First-principles data

TiO<sub>2</sub> (anatase, 16 f.u.) with V on 1 of the Ti sites and N on 1 of the O sites, lowest-energy configuration found, zero stress, space group Pm by r2SCAN+rVV10 (remark: not checked against measurements) => shortest crystallographic axis length 3.765 angstrom, second-longest lattice constant 3.797 angstrom, longest lattice parameter 9.476 angstrom, V/f.u. 33.87 Å3, Δr<sub>max</sub> from ideal atomic positions 0.26 angstrom
Pca2₁ Hf<sub>0.5</sub>Zr<sub>0.5</sub>O<sub>2</sub>, (101) thin film, in-plane biaxial strain +1%, one Hf<sub>16</sub>Zr<sub>16</sub>O<sub>64</sub> quasirandom supercell, homogeneous ferroelectric switching along the Pbcm path in which O²⁻ penetrates the cation planes by DFT-PBEsol (remark: not checked against measurements) => activation barrier for ferroelectric switching 170.3 meV per formula unit, spontaneous polarization P<sub>s</sub> (half the switched charge along c) 68.2 μC/cm²
D0₂₃-ZrAl<sub>3</sub>(110) (Al-terminated) with an adlayer of O atoms, surface cell area 1.47 nm² by RPBE//rev-vdW-DF2 (remark: not checked against measurements; the surface itself rearranges; at best metastable in rev-vdW-DF2; lies above a mixture of thinner and denser layers in rev-vdW-DF2) => average formation energy per adsorbate at a coverage of 10.2 nm⁻², relative to gas-phase O<sub>2</sub> -3.85 eV, average formation energy per adsorbate at a coverage of 14.3 nm⁻², relative to gas-phase O<sub>2</sub> -3.88 eV
amorphous Ga-Zn oxide (Ga:Zn = 1:1), Zn atom (bonded to 4 O; 3.02 Å from the defect) at an O vacancy holding one H (charge -1; as H on metal; the missing O was bonded to 2 Ga and 1 Zn; nearest metals Ga at 1.4 Å, Ga at 2.0 Å, Zn at 2.0 Å, Ga at 3.3 Å and Ga at 3.5 Å) by DFT-r2SCAN (remark: not checked against measurements; a learned potential made the glass; metals trap two of the electrons; includes a lasting rearrangement of the glass; without the cell's charged background, about 0.2 eV higher per unit of positive charge; with the core hole its sign may differ) => initial-state Zn 1s core-level binding energy shift relative to the Zn average in the defect-free film -0.03 eV, Zn 1s BE shift (initial state only, same atom, defective minus pristine) 0.06 eV
grain-boundary diffusion of Ru along the Σ11 (113)[1-10] symmetric tilt boundary of fcc Rh by RPBE (remark: the same calculation in r2SCAN missed its lab check; not relaxed in its magnetic state) => energy difference between the substitutional Ru–vacancy pair on Rh sites and the most stable state of Ru there 1.41 eV
AlCo (Pm-3m), pure shear stress on the (110) plane in the [1-11] direction by DFT-r2SCAN (remark: this method missed its lab check; run without spin, though a magnetic state lies lower at the highest stress) => ideal shear strength τ<sub>max</sub> (first peak of true stress vs. strain) 16.2 GPa, ideal-strength-to-shear-modulus ratio 0.130
a free-standing (001) film of 6 cation layers cut from polar orthorhombic (Pca21) ZrO2, polar axis c, 1×2 cell, with 2 × (OH⁻ added on the positive face and H⁺ added on the negative face), doped with 1 Ta for Zr and 1 N for O per 53 Å² cell, dopants in the outermost cation layer at the polarization's negative face by one-shot HSE06 on r2SCAN+rVV10 orbitals and geometries (remark: not checked against measurements) => incorporation energy of Ta from monoclinic TaON, with monoclinic ZrO<sub>2</sub> as by-product -0.489 eV per Ta
HfO<sub>2</sub>(-111) (monoclinic, clean surface), surface O atom (bonded to Hf, and to W of the adsorbate; 1.2 Å above the adsorbate-free surface's top heavy atom) beside reacted WCl6 (split into Cl5W (on Hf and O) and Cl (on Hf)), areal coverage of 0.76 per square nanometer by r2SCAN+rVV10 (remark: other products may be lower) => r(O-Hf) 2.22 angstrom, r(O_surf–W_ads) 1.75 angstrom
gas-phase abstraction Rh(EtCp)(CO)2 + Cl → Rh(cyclo[C(CHCH3)CHCHCHCH])(CO)2 + HCl by ωB97X-D3(BJ) => entropy change of the reaction at 298 K and 1 bar 31.7 J/(mol K), zero-point energy correction to the reaction enthalpy -20.0 kJ/mol
dissociation of adsorbed H<sub>2</sub> into 2 H adatoms on Ru(10-15) at an acetylacetonate coverage of 2.4 nm⁻², 1.69 nm² cell, acac: acetylacetonate by rev-vdW-DF2 (remark: not checked against measurements; it may split as it lands) => reaction energy at infinite separation of the adsorbed species -0.58 eV
uncovered (110) face of tungsten, Cl atom (bonded to 3 W of the surface) of the adsorbed product of the step BCl3 → BCl2* + Cl*, areal coverage of 0.88 per square nanometer by PBEsol ΔSCF on r2SCAN+rVV10 geometries (remark: not checked against measurements; the product may have lower forms) => Cl 2p3/2 binding energy shift relative to Cl bonded to B in gas-phase BCl<sub>3</sub> (work function of the adsorbate-free surface added) -2.24 eV
α-cristobalite SiO2(101) with 4.9 single silanols per nm², reaction O-AlEt(OH)* + H2O → O-Al(OH)2* + C2H6 (co-reactant's ligand exchange; following O-H* + AlEt3 → O-AlEt2* + C2H6 and then O-AlEt2* + H2O → O-AlEt(OH)* + C2H6; the grafted Al is bonded to one O and one OH of the surface), 1.63 nm² cell by r2SCAN+rVV10 => TS bond length of the new Al-O bond 1.83 angstrom, TS bond length of the new H-O bond 1.55 angstrom, TS bond length of the new H-C bond 1.38 angstrom, interatomic O-H distance at the TS for the shorter of two bonds that break 1.03 angstrom, transition-state O-H bond length, longer of the two bonds broken 1.29 angstrom, TS bond length of the scissile Al-C bond 2.05 angstrom
a-ZrO<sub>2</sub> on a-SiO<sub>2</sub>, O atom (bonded to 2 Si at 1.65 to 1.66 Å and 1 Zr at 2.37 Å; 3.6 Å from the defect's centre; 0.7 Å into the amorphous SiO2 from the interface) at interstitial H (charge +1; 0.9 Å into the amorphous ZrO2 from the interface) in a stack by PBEsol ΔSCF on HSE06 geometries (remark: atoms' shifts narrowly missed their lab check; one small model of the interface; includes a wider rearrangement of the stack) => O 1s core-level shift relative to the same atom in the defect-free structure 0.06 eV, contribution of initial-state effects to the oxygen 1s XPS shift compared with the same atom without the defect 0.06 eV, ΔE<sub>B</sub>^final(O 1s), screening term only, vs. the same atom without the defect 0.00 eV
N<sub>2</sub>OSi<sub>2</sub> (Cmc2<sub>1</sub>), scandium replacing silicon (Sc<sub>Si</sub>), total magnetization (μB): 1 for q = 0, 0 for q = -1 by DD-r2SCAN + one-dimensional multiphonon theory with HSE06 coupling (remark: from an extrapolated curve; near or past the s-wave limit, so it only shows fast capture; such values missed their lab check badly, and real capture can be far faster) => hole capture cross section by direct multiphonon emission at 300 K for the defect in charge state -1 1.6e-13 cm²
Zr_S defect in a free-standing 2H-MoS<sub>2</sub> monolayer by r2SCAN+rVV10 => equilibrium charge state at midgap 0.00 e
F adatom on Si-precovered (15.3 per nm²), Si-terminated IrSi(011) (axes b < a < c), surface cell area 1.57 nm² by RPBE//rev-vdW-DF2 (remark: the same calculation in rev-vdW-DF2 missed its lab check on clean surfaces; the surface itself rearranges; the layer is metastable) => adsorption energy, with more negative values meaning stronger binding -5.29 eV, ΔE<sub>ads</sub> relative to the clean surface (positive = weaker adsorption) -0.19 eV